Simulation summary

* Au3Cu (Pm-3m), +1% uniaxial strain along [001]: EAM (force field) (remark: without LO-TO splitting) highest Γ-point phonon frequency 155 1/cm